{"formula": "trigonal KNi2TeO6", "sg": "P312", "xc": "PBE", "volume [Å³/atom]": 15.2}
{"formula": "orthorhombic KCu2O2", "sg": "Cmcm", "xc": "r²SCAN", "volume [Å³/atom]": 14.2}